DFT results

Q: What does RPBE give for the InThPo (001) surface in #129?
A: The *CO adsorption energy ΔE from RPBE is -0.37 eV.

Q: What does RPBE give for the Sn₁₃Rh₈Te₁₂ (10-11) surface in #148?
A: The *CO adsorption energy ΔE from RPBE is -1.49 eV.

Q: What does RPBE give for the InNiGe (0001) surface in #166?
A: The *CO adsorption energy ΔE from RPBE is -0.43 eV.

Task: estimate the RPBE result for the PbAuNp (111) surface in #216.
Answer: *CO adsorption energy ΔE from RPBE -1.10 eV